Ir2AgZn5 (I4/mmm) was studied in LDA, where its D(E) averaged from about 0.2 eV below to about 0.2 eV above EF equals 0.379 states/eV per atom.
Cs2FeSe2 (Ibam) was studied in HISS, where its calculated bandgap equals 2.3 eV.
Sn6H12N3OP (R3m) was studied in MS1, where its calculated bandgap equals 2.7 eV.
Within PBEsol+D3(BJ), Mg3LiAg2 (P4/mmm) (remark: doubtful: it includes the strain energy of another functional's geometry) is found to have a formation enthalpy of -0.2 eV atom⁻¹.
Ga3AlPBi3 (Pmm2) was studied in MACE-MPA-0 (machine-learned potential), where its average volume per atom equals 29 Å3/atom.
Within r²SCAN-L, W2MoSiC4 (P3m1) (-3% equibiaxial strain in (0001)) is found to have a D(E) averaged from about 0.4 eV below to about 0.4 eV above EF of 0.484 states/eV per atom.
Within r2SCAN, RuCo2Si4 (R-3m) is found to have a calculated bandgap of 0.0 eV.
HfVS2Se2 (P-3m1) was studied in rVV10, where its average volume per atom equals 22 Å3/atom.
LuSe2 (Pma2) was studied in PBEsol, where its calculated bandgap equals 0.0 eV.
Within r²SCAN+SOC, CoPt3Ni2Si3 (Imm2) is found to have a D(E) averaged from about 0.2 eV below to about 0.2 eV above EF of 0.634 states/eV per atom.
Within r2SCAN, Mg2SiGeO6 (P1) (+0.75% axial strain in the [001] direction) is found to have an average volume per atom of 11 Å3/atom.
Within RPA@PBEsol, CoNi2Sn (P4/mmm) (remark: doubtful: it includes the strain energy of another functional's geometry) is found to have a formation enthalpy of -0.1 eV atom⁻¹.